First-principles data

With r²SCAN+rVV10, we obtain for the band of the Si-O stretch of O bonded to Hf and Si (mixed with the antisymmetric Hf-O stretch of O bonded to Hf and Si; Si-O stretch of OH bonded to Si; the lower in wavenumber of 2 such; one mode per cell) at the reacting site after the step O-H* + O-HfI3* → (O)2HfI2* + HI (earlier: HfI4 binds at O-H and loses I as HI) on SiO<sub>2</sub> (amorphous, surface OH: 4.1 nm⁻²) (1.5 nm² surface cell) (remark: such values missed their lab check in r2SCAN+rVV10; one small patch, and a learned potential made the glass; the product may have lower forms) a harmonic wavenumber of 983 cm-1.
With r²SCAN with HSE06 band edges, we obtain for the point defect Pt<sub>Sc</sub> in ScAl<sub>7</sub>N<sub>8</sub> (Cm) (ordered phase of the alloy) (remark: spin-orbit coupling matters here, and is left out; less sure for a partly filled d or f shell; an unsure finite-size correction; the carriers may be the host's own; a charge may not be stable; the host's gap may be too narrow) a transition level above valence band (+3/+2) of 0.52 eV and a transition level below conduction band (+3/+2) of 4.83 eV.
Calculations on an O atom (neighbours In at 2.14 Å (which has 4 O), In at 2.21 Å (6 O), In at 2.27 Å (5 O), In at 2.27 Å (6 O); 2.16 Å from the defect) at an O vacancy (charge +2; the missing O was bonded to 3 In and 1 Ga; nearest metals In at 2.1 Å, In at 2.2 Å, In at 2.6 Å, Ga at 2.6 Å and In at 3.6 Å) in amorphous In-Ga oxide (In:Ga = 3:1) (1 eV broadening, energy scale calibrated to ZnO's measured peak) with r²SCAN with half a core hole (remark: not checked against measurements; a learned potential made the glass) yield a peak cross-section of the O K-edge absorption (1st of 2 peaks) of 1.30 Mb and a peak cross-section of the O K-edge absorption (2nd of 2 peaks) of 1.19 Mb.
With PBEsol (partly with r²SCAN force constants) + T-matrix and Boltzmann transport, we obtain for P on Te's site in ZnTe (F-43m) (charge -1, no free-carrier scattering, 1e20 defects/cm³) (remark: the same calculation in r2SCAN missed its lab check on dopants that give free carriers; the defect's scattering is probably a little low) a lattice thermal conductivity at 300 K (free paths limited by boundaries to 20 nm) of 2.53 W/(m K), a lattice thermal conductivity at 300 K (free paths limited by boundaries to 100 nm) of 5.22 W/(m K) and a lattice thermal conductivity at 300 K (free paths limited by boundaries to 1000 nm) of 10.9 W/(m K).
Calculations on the removal of one surface atom as SiH3(g) on (100) surface of Si<sub>0.5</sub>Ge<sub>0.5</sub>, reconstructed p(2×2) with buckled dimers and initially bare, after adsorbing 13.1 H per square nanometre (1.23 nm² supercell) with rev-vdW-DF2//r²SCAN+rVV10 (remark: not checked against measurements; a rebuilt layer, which a real surface needn't reach; an upper bound; one random arrangement of the alloy) yield a removal energy (at the easiest site found, with any ligands taken from the surface) of 2.80 eV.
Calculations on the point defect N<sub>O</sub> in MgO (magnesium oxide) (spin-polarized, total moment 1 μB at charge state +2 and 2 μB at charge state +1) with DFT-HSE06 (remark: one charge is never the lowest (negative U); a lower electronic state was found; one vibration describes it poorly; from an extrapolated curve; such values missed their lab check) yield a Huang Rhys factor (charge +2, from the geometry of charge +1) of 23.
With RPBE//r²SCAN+rVV10, we obtain for the reaction SiH4(g) → SiH3* + H* (dissociative adsorption; SiH3 goes to the Ga atom and H to the Sb atom) at two bonded surface atoms (bare Ga and bare Sb) on clean GaSb(110) (1.58 nm² cell) (remark: not checked against measurements) an adsorption energy before reaction (negative if bound) of 0.12 eV, a reaction energy (from the separated reactants to the product) of 0.70 eV and a reaction energy (from the separated reactants to the product, at the best site found) of 0.13 eV.
Calculations on the aqueous cleavage of the Si-N bond of SiF3-N(SiH3)2 (a cluster model of silicon nitride) by HF2⁻ (6 further explicit waters, etchant at 1 mol/L, associative path) with ωB97M-V/SMD//B3LYP-D4 (remark: this method missed its lab check; rough, as its top isn't a saddle; ωB97M-V's Si-N barriers are far below those from measured etch rates) yield a gas-phase electronic part of the Gibbs energy barrier at 25 °C of -9.3 kJ/mol, a continuum solvation part of the Gibbs energy barrier at 25 °C of -4.0 kJ/mol, a zero-point part of the Gibbs energy barrier at 25 °C of -0.3 kJ/mol, a thermal enthalpy part of the Gibbs energy barrier at 25 °C of 3.7 kJ/mol and an entropic (-TΔS) part of the Gibbs energy barrier at 25 °C of 48.1 kJ/mol.
With harmonic transition-state theory on optB88-vdW//rev-vdW-DF2, we obtain for the reaction WO2Cl2* + Si* → WO2Cl* + SiCl* on Si-terminated tetragonal WSi2(112) precovered with 12.9 O per nm² (supercell area of 1.24 nm²) (remark: the same calculation in rev-vdW-DF2 missed its lab check on clean surfaces' barriers; the surface itself rearranges; the layer rearranges into a higher form than its reference, and a lower one may exist; an adsorbed state may be short-lived; the barrier may be far too high, as the path may not begin at the reactant's lowest pose; may include a further rebuilding of the surface; only an estimate, as no saddle converged) a log10 of the backward rate constant in s⁻¹ (300 °C, per site at unit coverages) of -25.1.
With HSE06 ΔSCF, we obtain for an O atom (bonded to 2 Ga at 1.81 to 1.88 Å and 1 Zn at 1.93 Å; 3.2 Å from the defect's centre; 5.6 Å into the amorphous InGa3Zn2O8 from the other interface) at an O vacancy with added N (charge -1; 6.2 Å into the amorphous InGa3Zn2O8 from the interface) in a stack of bilayer of a-HfO<sub>2</sub> on top of a-InGa<sub>3</sub>Zn<sub>2</sub>O<sub>8</sub> (remark: atoms' shifts narrowly missed their lab check; one small model of the interface; includes a wider rearrangement of the stack) a core-level O 1s binding-energy shift (relative to the same atom without the defect) of -0.37 eV.
Calculations on interstitial Mo in cristobalite-like GeSe2 (I-42d) with DFT-HSE06 yield a distance from the Mo atom to its nearest neighbour, Se (charge +3) of 2.57 Å, a distance from the Mo atom to its nearest neighbour, Se (charge +2) of 2.58 Å, a distance from the Mo atom to its nearest neighbour, Se (charge +1) of 2.49 Å, a distance from the Mo atom to its nearest neighbour, Se (charge 0) of 2.48 Å, a distance from the Mo atom to its nearest neighbour, Se (charge -2) of 2.45 Å and a distance from the Mo atom to its nearest neighbour, Se (charge -3) of 2.48 Å.
Calculations on a nearest-neighbor O<sub>P</sub>–O<sub>P</sub> pair in GaP (gallium phosphide) (C1-symmetric defect with net charge -2) with HSE06 at r²SCAN's lattice (remark: the cell may be too small) yield a bond length O-Ga (the shortest at the defect, 64-site cell, one k-point) of 1.864 Å and a mean distance from O to 3 Ga neighbours (for the defect's O with the longer distance to its nearest Ga, 64-site cell, one k-point) of 1.972 Å.
With rev-vdW-DF2, we obtain for a bilayer of GaSe-type GaInS2 (S-In-Ga-S from the bottom) on HfSe2 midway between AbC AbbA and AbC BccB stacking (sites lettered from the bottom, anions in capitals, strained to a common lattice) (remark: not checked against measurements; sensitive to the choice of valence shells) an energy relative to AbC AbbA stacking of 22.58 meV per unit cell and an interlayer spacing between the facing atomic planes of 3.147 Å.
Calculations on a nearest-neighbor v<sub>Al</sub>–O<sub>i</sub> pair in Al<sub>2</sub>Ti (Cmmm) (2b-site Al vacancy (a shorter than b)) with RPBE (remark: not checked against measurements) yield a formation energy relative to that of O's most stable site (extreme Al-rich limit, where a native defect costs no energy) of 1.16 eV, a formation energy relative to that of O's most stable site (extreme Ti-rich limit, where a native defect costs no energy) of 0.46 eV and a formation energy relative to that of O's most stable site (chemical potentials midway between their two extremes) of 0.81 eV.
With HSE06//r²SCAN+rVV10, we obtain for tetragonal SrTiO<sub>3</sub>(001) in a reconstructed, hydroxylated SrO-terminated form with OH shared between two Sr and lattice OH, after adsorption of 0.8 HF nm⁻² (1.21 nm² supercell) (remark: a rebuilt layer, which a real surface needn't reach) a highest occupied level of the slab's upper half (relative to vacuum) of -5.72 eV and a lowest unoccupied level of the slab's upper half (relative to vacuum) of -1.96 eV.
With RPBE at r²SCAN's lattice, we obtain for a nearest-neighbor H<sub>i</sub>–v<sub>O</sub> pair in zircon-type hafnium silicate (charge -2, C1 symmetry, local vibrational mode: the only one) a harmonic wavenumber (96-site cell, one k-point) of 1682 cm-1.